Computed values

Calculations on orthorhombic Ni3MnO4 (space group Cmmm, orthorhombic) with r2SCAN+U, Reuss's bound at 300 K yield a Reuss-averaged bulk modulus at room temperature from r2SCAN with a Hubbard U correction of 188.4 GPa.